Calculated properties

| Compound | Functional | Remark | Result |
|---|---|---|---|
| Cu adatom on pseudomorphic 2 ML Pd/Ru(0001) | transition-state theory on RPBE with r2SCAN+rVV10's prefactor | not checked against measurements; the added element's arrangement is assumed; only a scale, as the barrier is under 3 kT | single-path hopping rate in the most favorable direction at 100 °C 1.3e+11 s⁻¹; single-path hopping rate in the most favorable direction at 250 °C 2.9e+11 s⁻¹; single-path hopping rate in the most favorable direction at 400 °C 4.5e+11 s⁻¹ |
| single Ru adatom on Ir(1 ML, pseudomorphic)/Cu(111) | transition-state theory on PBEsol | not checked against measurements; functionals disagree on its spin; the added element's arrangement is assumed; the prefactor is assumed, and may be tenfold off | single-path hopping rate in the most favorable direction at 25 °C 36000 s⁻¹; single-path hopping rate in the most favorable direction at 100 °C 2.1e+06 s⁻¹; single-path hopping rate in the most favorable direction at 250 °C 2.2e+08 s⁻¹; single-path hopping rate in the most favorable direction at 400 °C 3.2e+09 s⁻¹ |